When an O atom (neighbours Ga at 1.82 Å (which has 5 O), Zn at 1.95 Å (5 O), In at 2.21 Å (6 O)) in non-crystalline In–Ga–Zn oxide with [In]:[Ga]:[Zn] = 3:1:1 (quenched structure 7, no defects, broadening of 1 eV, energy axis shifted so the ZnO peak matches experiment) is calculated with r²SCAN with half a core hole (remark: not checked against measurements; a learned potential made the glass), the O K-edge σ_abs at peak 1 of 3 is 1.32 Mb, the peak absorption cross section at the oxygen K edge (2nd peak out of 3) is 0.76 Mb and the peak absorption cross section σ_peak at the oxygen K edge (3rd peak out of 3) is 0.77 Mb.